DFT results

KTiOSe (Pmm2, #25), constrained to the RbTiOSe lattice | PBE | net magnetic moment μ 0.2 μB per atom
CoPt2Ni (Pmmm, #47), (100) plane strained biaxially by -1.5% | revPBE | net magnetic moment μ 0.8 μB per atom
antifluorite K2OsBr6, uniaxial strain ∥ [001]: +2% | r2SCAN | net magnetic moment μ 0.2 μB per atom
Cu2VN2Br (P-6m2, #187) | r2SCAN | net magnetic moment μ 0.1 μB per atom
Y2Fe5Ni5 (Amm2, #38), (001) plane strained biaxially by +2% | PBE | net magnetic moment μ 1.2 μB per atom
La2CoTiO6 (P4/mmm, #123) | TPSS | net magnetic moment μ 0.1 μB per atom
Co9PtNi2 (P4/mmm, #123), +4.5% (001) biaxial strain, out-of-plane dimension fixed | LDA | net magnetic moment μ 1.4 μB per atom
Li3Ni4NbO8 (C2/m, #12), (110)-layered antiferromagnetic order | PBE (remark: doubtful) | net magnetic moment μ 0.0 μB per atom
SnReS3Se (P3m1, #156) | PBE | net magnetic moment μ 0.1 μB per atom
MnPd (C2/m) | PBE | net magnetic moment μ 0.0 μB per atom
RuCo6 (Cmcm, #63) | r2SCAN | net magnetic moment μ 1.7 μB per atom
MoVTe2Se2 (P3m1, #156), (0001) plane strained biaxially by +0.5% | rev-vdW-DF2 | net magnetic moment μ 0.1 μB per atom